crystal & symmetry & theory & result \\
\hline
Rb$_{2}$AgCrI$_{6}$ & P$\bar{3}$m1, #164 & r²SCAN0 & magnetic moment per atom 0.30 Bohr magnetons per atom \\
MgAg2SiSSe3 & Cm & PET-OMat-S (machine-learned potential) & formation energy per atom -0.54 eV/atom \\